DFT results

| crystal | symmetry | case | method | remark | shortest Mn–Se bond length, q = 0 [angstrom] | displacement of Mn from the lattice site in charge state 0 [angstrom] | shortest Mn–Se bond length, q = -2 [angstrom] | displacement of Mn from the lattice site in charge state -2 [angstrom] |
|---|---|---|---|---|---|---|---|---|
| alpha-germanium(II) selenide | Pnma, no. 62 | manganese replacing germanium | DD-RSH-CAM | this charge state isn't settled | 2.61 | 0.57 | 2.60 | 0.65 |